Calculated properties

Within HSE, Ca on Hf's site next to interstitial F in monoclinic HfO2 [P21/c] (remark: Ca_Hf–F_i(-1) can rearrange into a lower defect; the host may rearrange around Ca_Hf–F_i(-1); Ca_Hf–F_i can rearrange into a lower defect) is found to have a magnetic moment (q = -1) of 0 μ_B.
A V(Tb) center in LiTbSe2 [R-3m, No. 166] was studied in r²SCAN with HSE06 band edges (remark: further charges may be stable; 4f levels left out), where its transition level ε(1+/2−) measured from the VBM equals 0.71 eV, its transition level ε(1+/2−) measured down from the CBM equals 1.59 eV, its transition level ε(2−/3−) measured from the VBM equals 0.72 eV and its transition level ε(2−/3−) measured down from the CBM equals 1.58 eV.
The (10-10) face of Mn2TiO6 [P-31m, No. 162] (terminated by a half-occupied layer of MnO2 over a half-occupied layer of MnO2 and TiO2) was studied in r²SCAN+U, where its O surface-atom displacement along the outward normal, referenced to the slab center equals 0.04 Å and its Mn surface-atom displacement along the outward normal, referenced to the slab center equals -0.26 Å.
Within r²SCAN+rVV10, the (010) face of Ba2LaAlSe5 [Cmc21, No. 36] (terminated by LaSe over Se) is found to have a La surface-atom displacement along the outward normal, referenced to the slab center of -0.20 Å and a Se surface-atom displacement along the outward normal, referenced to the slab center of 0.02 Å.
Within r²SCAN with HSE06 band edges, a K(Ba) center in tetragonal barium yttrium tantalate is found to have an unpaired electron number in the q = +1 state of 0.00, an unpaired electron number in the q = 0 state of 1 and an unpaired electron number in the q = -1 state of 0.00.
Within r²SCAN, the (110) surface of MgZn3S4 [I-42m] (ending in MgZnS2 over Zn2S2, from the bulk band edges) is found to have an E_vac − E_VBM of 6.25 eV.
Within r²SCAN+rVV10 with HSE06 band edges, a N(O) center in C10H8Cl4O6Pb [C2/c, No. 15] (Wyckoff site 8f, x = 0.12, y = 0.09, z = 0.71, chemical potentials fixed by the decomposition phases) is found to have a formation energy with the Fermi level at midgap of 2.75 eV.
Within r²SCAN, the (110) face of V-phase Sc2AlSi2 (terminated by Sc over 2 Al and, on the other side, terminated by Si over Sc2Si2) is found to have a surface energy γ̄ (mean of top and bottom surfaces) of 1.46 J/m² and a directionally averaged mean tensile surface stress f of 1.7 N/m.
A dilute Sr solute in V5SiC2 [I4/mcm] was studied in r²SCAN (remark: it replaces V; with a chemical potential of -0.33 eV for the replaced atom), where its solution energy E_sol (elemental solute reference) equals 6.44 eV.
The (110) surface of CdIn2GeAs4 [I-42m] (ending in CdGeAs2 over As, from the bulk band edges) was studied in r²SCAN+rVV10, where its electron affinity (EA) equals 5.00 eV.
Within RPA+ on HSE06's orbitals, interstitial W diffusion in α-quartz germanium oxide (q = +2) (remark: r2SCAN's barrier changed by +0.51 eV from the smaller supercell to the larger, so it may not be converged in the cell's size; In r2SCAN a form with the displaced host atom further from the guest, or the host further rearranged, lies up to 0.1 eV below the lowest compact form; this method missed its lab check) is found to have a barrier height for migration in the [0 0 1] direction of 1.55 eV.
An In(Sn) center in KSnPS4 [P21/c, No. 14] was studied in r²SCAN with HSE06 band edges, where its ZPL of the conduction-band-to-defect transition (initial charge state 0) equals 1.45 eV, its E_rel (e⁻ capture at q = 0) equals 0.89 eV, its ⟨ħω⟩ (e⁻ capture, initial q = 0) equals 24 meV, its HR factor S, lower limit (e⁻ capture, charge state 0) equals 36.9, its classical activation energy for non-radiative electron capture by a centre of charge 0 equals 0.09 eV and its free-to-bound emission peak (radiative electron capture, initial q = 0) equals 0.56 eV.
A nearest-neighbor Sc(Hf)–La(Hf) pair in ordered Hf0.5Zr0.5O2 [Pc, No. 7] (ordered alloy) was studied in HSE (remark: the host may rearrange around La_Hf–Sc_Hf(+1)), where its magnetic moment (q = +1) equals 1 μ_B.
Within r²SCAN with HSE06 band edges, a Zr(Sc) center in cubic scandium(III) nitride (growth conditions most conducive to defect formation) (remark: further charges may be stable; Its formation energy is below zero at every Fermi level, so either the crystal takes up this defect in bulk, or a competing phase that would limit it isn't listed) is found to have a defect formation energy at the valence band maximum (q = +1) of -1.25 eV and a defect formation energy at the valence band maximum (q = 0) of -0.33 eV.
Interstitial H in InGa3O6 [Cm] (in the growth that favours it most) was studied in r²SCAN with HSE06 band edges (remark: The perfect crystal gains by a distortion that a defect or a carrier set off in another calculation, so it is probably unstable at 0 K, and these numbers are for the undistorted form), where its formation energy with the Fermi level at midgap equals -0.47 eV.
The (21-30) surface of CuSCN [P63mc] (ending in CuSCN over CuSCN) was studied in r²SCAN, where its E_surf equals 0.22 J/m².